ordered Ta<sub>0.5</sub>Nb<sub>0.5</sub>B<sub>2</sub> (Pmmm), superlattice period 1 + 1 by sX-LDA -> calculated electronic band gap 0.0 eV
Ba3SrCu4Sb4 (C2/m) by r2SCAN -> formation energy from the elements -0.8 eV/atom
BaGe<sub>2</sub>I<sub>6</sub> (R-3m) by r²SCAN+rVV10 -> theoretical density 4.818 g/cm3, average nearest-neighbour interatomic distance 3.156 Å, unit-cell edge length a 4.446 Å, unit-cell edge length c 63.05 Å, ⟨d<sub>NN</sub>⟩ (Ge site, 6-fold coordination) 3.051 Å
SnSb2Te4 (R-3m), +2.4% biaxial strain in the (0001) plane, other dimensions held by rVV10 -> energy difference ΔE with respect to the unstrained lattice 10.57 meV atom⁻¹, mean in-plane stress σ<sub>∥</sub> (positive = tensile) 1.963 GPa
CsRbAl<sub>2</sub>S<sub>4</sub> (C2), ε = -3% along [010], all other strain components zero by N12-SX -> calculated lowest direct band-gap energy E<sub>dir</sub> 4.670 eV
SiSeS (P2/m) by PET-OMat-S+D3(BJ) (machine-learned potential) -> frequency of the highest optical mode at Γ in the computed cell 519.6 cm⁻¹, mixing energy relative to SiS<sub>2</sub> and SiSe<sub>2</sub> in the P-3m1 structure 14.09 meV atom⁻¹
ordered Sn<sub>0.125</sub>Si<sub>0.875</sub> (Cm) by M06-2X -> calculated lowest direct band-gap energy E<sub>dir</sub> 2.884 eV
ScRhAu<sub>2</sub> (P4/mmm) by optB88-vdW -> DOS near E<sub>F</sub> (about ±0.2 eV) 0.178 states/eV per atom